AgBrCl, sheet by DFT-PBEsol → density of states within about 0.4 eV of the Fermi energy 0.749 states/eV per atom
BaPtSi3 (I4mm), neutral Si vacancy (5-fold site), 25-atom cell by r2SCAN+rVV10 → density of states within about 0.4 eV of the Fermi energy 0.312 states/eV per atom
orthorhombic Fe$_{6}$AlSi$_{5}$(001) slab (Immm), 17.5 Å film by DFT-r2SCAN (remark: doubtful: it includes the strain energy of another functional's geometry) → surface energy σ 2.32 J/m²
tetragonal YVSe$_{4}$ (I4$_{1}$/a) by DFT-r2SCAN → volume 25.2 Å³/atom
monoclinic Ca$_{2}$Mg$_{3}$Au$_{2}$Ga (Cm), neutral gold monovacancy ($\mathrm{V_{Au}}$) (next to 3 Ca, 1 Ga and 5 Mg), 48-atom cell by TM → density of states within about 0.4 eV of the Fermi energy 0.494 states/eV per atom
trigonal Ru$_{2}$CoNi$_{3}$(11-20) slab (P3m1), 7.8 Å film by DFT-r2SCAN → net spin moment 0.78 Bohr magnetons per atom
monoclinic C$_{3}$Se$_{2}$Cl$_{4}$ (P2$_{1}$/m), neutral chlorine on the selenium site ($\mathrm{Cl_{Se}}$), 36-atom cell by HSE06+D3(BJ) → theoretical maximum gap around the Fermi energy 1.350 eV, theoretical electronic gap between occupied and empty levels 1.043 eV, total magnetization of the cell 1 Bohr magnetons, largest local spin magnetic moment μ$_{spin}$ 0.211 Bohr magnetons
triclinic ordered Sn$_{0.25}$Ge$_{0.5625}$Si$_{0.1875}$ (P1), gallium substitutional on germanium ($\mathrm{Ga_{Ge}}$) (site 7 of 9), 1 in 18 by DFT-PBEsol → substitution energy 0.03 eV